Q: What does HISS give for the (100) Co₃Pd surface [I4/mmm] (5.4 Å slab) (remark: doubtful: it includes the strain energy of another functional's geometry)?
A: The surface energy per unit area is 1.13 J m-2.

Task: estimate the r2SCAN result for the (010) surface of Cu2CdGeS3Se [Cm] (11.7 Å film).
Answer: surface energy per unit area 0.60 J m-2

Task: estimate the PBEsol result for the (010) Ni₂GaS₃ surface [Cc] (5.4 Å slab).
Answer: surface energy per unit area 0.68 J m-2

Q: What does PBEsol give for the (101) Ca₅Pd₄Au surface [P4/mmm] (13.7 Å slab)?
A: The surface energy per unit area is 1.25 J m-2.

Q: What does HSE06 give for the (110) wurtzite-derived Mg₂SbN₃ surface (15.4 Å slab)?
A: The surface energy per unit area is 1.76 J m-2.

Task: estimate the optB88-vdW result for the (112̄0) Ga₄AlP₃As₂ surface [R3m] (5.9 Å slab) (remark: doubtful: it includes the strain energy of another functional's geometry).
Answer: surface energy per unit area 0.90 J m-2

Q: What does r2SCAN give for the (101̄0) Ir₂B₃ surface [P6₃/mmc] (5.4 Å slab)?
A: The surface energy per unit area is 1.67 J m-2.

Q: What does PBEsol give for the (112̄0) CsNa₅Bi₂ surface [P3m1] (13.6 Å slab)?
A: The surface energy per unit area is 0.32 J m-2.

Task: estimate the BLYP result for the (100) Co₂Pt surface [C2/m] (15.4 Å slab) (remark: doubtful: it includes the strain energy of another functional's geometry).
Answer: surface energy per unit area 1.28 J m-2

Q: What does HSE06 give for the (101̄0) Fe₆Co₅Ni surface [P3̄m1] (3.4 Å slab) (remark: doubtful: it includes the strain energy of another functional's geometry)?
A: The surface energy per unit area is 2.61 J m-2.

Q: What does LDA give for the (001) surface of IrNi [I41/amd] (9.3 Å film) (remark: doubtful: it includes the strain energy of another functional's geometry)?
A: The surface energy per unit area is 3.86 J m-2.

Task: estimate the r2SCAN result for the (010) Ag₂MnCr₂S₆ surface [C2/m] (10.2 Å slab).
Answer: surface energy per unit area 0.69 J m-2